Relaxed structures from a DFT study of these cases:
- the sublimation Mn2(C7H12N3)2(C5H5)2(s) → Mn2(C7H12N3)2(C5H5)2(g) (C7H12N3 has SMILES C1CN=C2[N-]CCCN2C1); molecular crystal
- the sublimation 1/2 Mn2(C7H12N3)2(C5H5)2(s) → MnC12H17N3(g) (C7H12N3 has SMILES C1CN=C2[N-]CCCN2C1); molecular crystal
- gaseous Mn2(C7H12N3)2(C5H5)2 in the saturated vapor over solid Mn2(C7H12N3)2(C5H5)2 (C7H12N3 has SMILES C1CN=C2[N-]CCCN2C1); molecular crystal
- gaseous MnC12H17N3 in the saturated vapor over solid Mn2(C7H12N3)2(C5H5)2 (C7H12N3 has SMILES C1CN=C2[N-]CCCN2C1); molecular crystal
- gaseous Mn2(C7H12N3)2(C5H5)2 (C7H12N3 has SMILES C1CN=C2[N-]CCCN2C1)
- gaseous MnC12H17N3, the monomer of Mn2(C7H12N3)2(C5H5)2 (C7H12N3 has SMILES C1CN=C2[N-]CCCN2C1)

They can include metastable forms, forms that only their symmetry keeps from distorting, and reference structures, such as a clean host or a free molecule. Many lattices were held, and may come from another functional.

The crystal (Mn2(C7H12N3)2(C5H5)2), relaxed in rev-vdW-DF2 with the lattice free:
{"group": "P-1", "cell": {"a": 8.054, "b": 8.981, "c": 9.192, "alpha": 77.9, "beta": 66.54, "gamma": 82.23}, "sites": [["C", "2i", 0.0425, 0.7459, 0.3643], ["C", "2i", 0.1333, 0.2825, 0.4879], ["C", "2i", 0.1502, 0.1985, 0.7879], ["C", "2i", 0.161, 0.6398, 0.8299], ["C", "2i", 0.1837, 0.7747, 0.7128], ["C", "2i", 0.2613, 0.3628, 0.5273], ["C", "2i", 0.2951, 0.6303, 0.8954], ["C", "2i", 0.2997, 0.1717, 0.9741], ["C", "2i", 0.3333, 0.8489, 0.704], ["C", "2i", 0.4023, 0.7599, 0.8184], ["C", "2i", 0.4527, 0.3018, 0.6911], ["C", "2i", 0.4795, 0.1874, 0.829], ["H", "2i", 0.0548, 0.5601, 0.867], ["H", "2i", 0.0968, 0.8182, 0.6459], ["H", "2i", 0.1055, 0.3515, 0.3848], ["H", "2i", 0.1251, 0.6367, 0.3462], ["H", "2i", 0.1259, 0.8219, 0.3839], ["H", "2i", 0.2002, 0.1725, 0.4522], ["H", "2i", 0.2059, 0.4794, 0.5504], ["H", "2i", 0.2553, 0.2821, 0.0185], ["H", "2i", 0.3128, 0.5415, 0.9902], ["H", "2i", 0.3138, 0.0867, 0.0748], ["H", "2i", 0.3862, 0.9547, 0.6243], ["H", "2i", 0.3942, 0.3728, 0.4264], ["H", "2i", 0.4158, 0.7741, 0.1405], ["H", "2i", 0.4304, 0.7048, 0.4234], ["H", "2i", 0.4385, 0.4192, 0.7165], ["H", "2i", 0.4727, 0.9251, 0.2083], ["H", "2i", 0.4772, 0.2186, 0.1645], ["Mn", "2i", 0.1346, 0.8833, 0.9655], ["N", "2i", 0.0093, 0.8131, 0.2195], ["N", "2i", 0.162, 0.1232, 0.9307], ["N", "2i", 0.2907, 0.2733, 0.6681]]}

A free molecule (24 C, 34 H, 2 Mn and 6 N atoms), relaxed in rev-vdW-DF2:
66
pbc="F F F"
H -3.342 -4.263 1.445
H -3.99 -2.713 2.04
H 3.342 4.263 -1.445
H 3.99 2.713 -2.04
H -2.336 -1.154 3.472
H -0.646 -1.671 3.583
H 2.336 1.154 -3.472
H 0.646 1.671 -3.583
H -4.347 -2.427 -0.714
H -3.482 -3.977 -0.837
H 4.347 2.427 0.714
H 3.482 3.977 0.837
H -1.119 -3.77 2.403
H -2.346 -3.595 3.684
H 1.119 3.77 -2.403
H 2.346 3.595 -3.684
H -1.699 -2.969 -2.184
H -3.256 -2.451 -2.885
H 1.699 2.969 2.184
H 3.256 2.451 2.885
H -1.623 -0.515 -2.618
H -3.101 -0.278 -1.663
H 1.623 0.515 2.618
H 3.101 0.278 1.663
H -3.97 1.475 0.264
H -2.171 2.723 -1.321
H -3.127 1.691 2.817
H -0.225 3.733 0.255
H -0.824 3.102 2.825
H 3.97 -1.475 -0.264
H 2.171 -2.723 1.321
H 3.127 -1.691 -2.817
H 0.225 -3.733 -0.255
H 0.824 -3.102 -2.825
N -2.59 -2.601 0.448
N 2.59 2.601 -0.448
N -1.244 -1.059 1.677
N 1.244 1.059 -1.677
C -3.07 -3.221 1.679
C 3.07 3.221 -1.679
C -1.541 -1.715 2.938
C 1.541 1.715 -2.938
C -3.337 -2.885 -0.775
C 3.337 2.885 0.775
C -1.978 -3.164 2.74
C 1.978 3.164 -2.74
C -2.602 -2.363 -2.002
C 2.602 2.363 2.002
C -2.194 -0.912 -1.762
C 2.194 0.912 1.762
C -3.072 1.993 0.6
C -2.124 2.642 -0.236
C -2.627 2.098 1.94
C -1.09 3.161 0.591
C -1.395 2.814 1.943
C 3.072 -1.993 -0.6
C 2.124 -2.642 0.236
C 2.627 -2.098 -1.94
C 1.09 -3.161 -0.591
C 1.395 -2.814 -1.943
C -1.76 -1.513 0.541
C 1.76 1.513 -0.541
N -1.362 -0.805 -0.565
N 1.362 0.805 0.565
Mn -0.768 0.849 0.817
Mn 0.768 -0.849 -0.817

A free molecule (24 C, 34 H, 2 Mn and 6 N atoms), relaxed in rev-vdW-DF2:
66
pbc="F F F"
H -3.395 -3.927 1.711
H -3.834 -2.287 2.254
H 3.395 3.927 -1.711
H 3.834 2.287 -2.254
H -1.958 -0.851 3.453
H -0.349 -1.565 3.655
H 1.958 0.851 -3.453
H 0.349 1.565 -3.655
H -4.246 -2.115 -0.553
H -3.555 -3.756 -0.579
H 4.246 2.115 0.553
H 3.555 3.756 0.579
H -1.101 -3.672 2.579
H -2.242 -3.258 3.883
H 1.101 3.672 -2.579
H 2.242 3.258 -3.883
H -1.671 -3.015 -1.98
H -3.175 -2.407 -2.722
H 1.671 3.015 1.98
H 3.175 2.407 2.722
H -1.416 -0.57 -2.58
H -2.854 -0.204 -1.597
H 1.416 0.57 2.58
H 2.854 0.204 1.597
H -0.307 3.441 -0.009
H -0.607 2.884 2.661
H -2.3 2.171 -1.342
H -2.735 1.27 2.929
H -3.816 0.837 0.512
H 3.816 -0.837 -0.512
H 2.3 -2.171 1.342
H 2.735 -1.27 -2.929
H 0.307 -3.441 0.009
H 0.607 -2.884 -2.661
N -2.502 -2.407 0.607
N 2.502 2.407 -0.607
N -0.825 -1.066 1.682
N 0.825 1.066 -1.682
C -2.995 -2.913 1.883
C 2.995 2.913 -1.883
C -1.23 -1.549 2.988
C 1.23 1.549 -2.988
C -3.292 -2.684 -0.586
C 3.292 2.684 0.586
C -1.86 -2.939 2.901
C 1.86 2.939 -2.901
C -2.515 -2.319 -1.845
C 2.515 2.319 1.845
C -1.992 -0.893 -1.701
C 1.992 0.893 1.701
C -1.073 2.806 0.438
C -1.239 2.533 1.846
C -2.128 2.134 -0.267
C -2.377 1.695 1.992
C -2.944 1.461 0.71
C 2.944 -1.461 -0.71
C 2.128 -2.134 0.267
C 2.377 -1.695 -1.992
C 1.073 -2.806 -0.438
C 1.239 -2.533 -1.846
C -1.5 -1.471 0.613
C 1.5 1.471 -0.613
N -1.11 -0.796 -0.536
N 1.11 0.796 0.536
Mn -0.93 0.785 0.689
Mn 0.93 -0.785 -0.689

A free molecule (24 C, 34 H, 2 Mn and 6 N atoms), relaxed in rev-vdW-DF2:
66
pbc="F F F"
H -3.216 1.458 -4.359
H -4.103 1.616 -2.822
H 3.216 -1.458 4.359
H 4.103 -1.616 2.822
H -4.134 -0.52 -1.191
H -3.119 -1.895 -1.656
H 4.134 0.52 1.191
H 3.119 1.895 1.656
H -2.246 3.681 -2.583
H -1.573 3.055 -4.107
H 2.246 -3.681 2.583
H 1.573 -3.055 4.107
H -2.51 -0.838 -3.786
H -4.282 -0.729 -3.628
H 2.51 0.838 3.786
H 4.282 0.729 3.628
H 0.598 2.609 -3.059
H 0.112 4.264 -2.601
H -0.598 -2.609 3.059
H -0.112 -4.264 2.601
H 0.948 2.914 -0.61
H -0.741 3.422 -0.408
H -0.948 -2.914 0.61
H 0.741 -3.422 0.408
H -2.893 2.856 1.286
H -0.535 2.635 2.589
H -4.234 0.535 1.584
H -0.428 0.184 3.716
H -2.727 -1.117 3.1
H 2.893 -2.856 -1.286
H 0.535 -2.635 -2.589
H 4.234 -0.535 -1.584
H 0.428 -0.184 -3.716
H 2.727 1.117 -3.1
N -1.984 1.587 -2.688
N 1.984 -1.587 2.688
N -2.059 -0.186 -1.09
N 2.059 0.186 1.09
C -3.227 1.134 -3.305
C 3.227 -1.134 3.305
C -3.207 -0.797 -1.736
C 3.207 0.797 1.736
C -1.538 2.939 -3.01
C 1.538 -2.939 3.01
C -3.328 -0.383 -3.201
C 3.328 0.383 3.201
C -0.134 3.197 -2.48
C 0.134 -3.197 2.48
C -0.069 2.778 -1.014
C 0.069 -2.778 1.014
C -2.552 1.989 1.85
C -1.309 1.871 2.527
C -3.255 0.768 2
C -1.243 0.574 3.108
C -2.447 -0.116 2.771
C 2.552 -1.989 -1.85
C 1.309 -1.871 -2.527
C 3.255 -0.768 -2
C 1.243 -0.574 -3.108
C 2.447 0.116 -2.771
C -1.527 0.931 -1.574
C 1.527 -0.931 1.574
N -0.438 1.372 -0.866
N 0.438 -1.372 0.866
Mn -1.135 0.082 0.827
Mn 1.135 -0.082 -0.827

A free molecule (12 C, 17 H, 1 Mn and 3 N atoms, net moment 5 μB), relaxed in rev-vdW-DF2:
33
pbc="F F F"
H 0.982 1.455 -3.697
H 1.749 2.269 -2.311
H 2.828 -0.438 -1.981
H 1.841 -0.649 -3.449
H 0.138 3.251 -0.419
H -1.601 2.967 -0.595
H 0.696 -2.877 0.062
H 2.157 -1.883 0.171
H -1.267 1.847 -2.765
H -0.391 3.401 -2.805
H 0.378 -2.273 -2.306
H 2.073 -2.791 -2.1
H 0.781 -1.229 3.961
H -0.959 -2.93 2.805
H -0.464 1.145 4.306
H -3.283 -1.612 2.409
H -2.991 0.906 3.358
N 0.868 0.376 -1.923
N -0.497 1.249 -0.158
N 0.331 -0.823 0.077
C 0.874 1.657 -2.618
C 1.802 -0.658 -2.346
C -0.612 2.535 -0.82
C 1.158 -1.947 -0.312
C -0.421 2.407 -2.331
C 1.339 -2.016 -1.828
C 0.261 0.273 -0.696
C -0.247 -1.003 3.684
C -1.164 -1.899 3.087
C -0.89 0.259 3.838
C -2.377 -1.197 2.848
C -2.221 0.137 3.333
Mn -0.869 0.089 1.524

A free molecule (12 C, 17 H, 1 Mn and 3 N atoms, net moment 5 μB), relaxed in rev-vdW-DF2:
33
pbc="F F F"
H 1.97 1.789 -3.06
H 2.415 2.298 -1.413
H 3.311 -0.499 -1.377
H 2.665 -0.381 -3.033
H 0.438 3.06 0.214
H -1.22 2.92 -0.392
H 0.707 -3.094 -0.315
H 2.133 -2.23 0.281
H -0.423 2.168 -2.599
H 0.481 3.644 -2.163
H 0.935 -2.07 -2.545
H 2.525 -2.735 -2.081
H -0.8 -0.201 4.354
H -1.244 -2.654 3.309
H -2.579 1.513 3.255
H -3.295 -2.456 1.56
H -4.12 0.119 1.527
N 1.413 0.433 -1.586
N -0.286 1.088 -0.031
N 0.4 -1.052 -0.004
C 1.619 1.81 -2.015
C 2.384 -0.578 -1.984
C -0.215 2.471 -0.465
C 1.264 -2.146 -0.406
C 0.314 2.588 -1.894
C 1.774 -1.967 -1.836
C 0.541 0.166 -0.559
C -1.553 -0.452 3.608
C -1.796 -1.748 3.068
C -2.5 0.449 3.04
C -2.868 -1.642 2.142
C -3.304 -0.282 2.124
Mn -1.085 -0.331 1.278

A free molecule (12 C, 17 H, 1 Mn and 3 N atoms, net moment 5 μB), relaxed in rev-vdW-DF2:
33
pbc="F F F"
H 3.002 -0.506 2.73
H 1.407 -0.112 3.418
H 0.803 -2.673 2.115
H 2.532 -2.504 1.722
H 0.206 2.11 2.538
H 1.011 3.017 1.248
H -0.267 -2.487 -1.558
H -0.923 -2.74 0.067
H 2.941 1.488 1.283
H 2.612 1.996 2.961
H 2.038 -2.404 -0.692
H 1.255 -3.855 -0.011
H -4.221 0.772 -0.953
H -3.073 -1.019 -2.616
H -3.038 3.173 -1.359
H -1.158 0.253 -4.022
H -1.128 2.844 -3.253
N 1.427 -0.773 1.399
N 0.247 1.17 0.643
N -0.214 -0.792 -0.342
C 2.031 -0.036 2.502
C 1.518 -2.227 1.39
C 0.871 2.002 1.654
C -0.112 -2.229 -0.496
C 2.212 1.425 2.108
C 1.24 -2.753 -0.014
C 0.503 -0.152 0.596
C -3.406 0.972 -1.647
C -2.823 0.038 -2.546
C -2.773 2.236 -1.847
C -1.81 0.703 -3.276
C -1.77 2.063 -2.851
Mn -1.14 0.998 -0.893
